First-principles data

r2SCAN meta-GGA gives Pd$_6$Zn (R$\bar{3}$m, #166) (remark: elastically unstable) a D$_{calc}$ of 11.3 g/cc. r2SCAN meta-GGA predicts that As$_2$AuCa$_2$Cu (P$\bar{6}$m2, #187) has a C$_{11}$ of 160 GPa, a C$_{12}$ of 74.9 GPa, a C$_{13}$ of 27.6 GPa, a C$_{33}$ of 86.2 GPa and a C$_{44}$ of 29.7 GPa. r2SCAN meta-GGA gives CrNbW$_2$ (F$\bar{4}$3m, #216) an intensity reflection coefficient at 450 nm of 59 %, an intensity reflection coefficient at 550 nm of 56 %, an intensity reflection coefficient at 633 nm of 55 % and an intensity reflection coefficient at 650 nm of 55 %. r2SCAN meta-GGA predicts that LaPt$_2$Ti$_2$ (I4/mmm, #139) has an atomic volume of 20.7 Å^3/atom.